Crystal & Symmetry & System & Method & Result \\
\hline
MnFe & #187 & - & MEAM (force field) & volume per atom 12.0 A^3/atom \\
In$_3$AlGa$_2$P$_6$ & #157 & -2% (0001) biaxial strain & HSE06@PBE & calculated minimum direct band gap 1.878 eV \\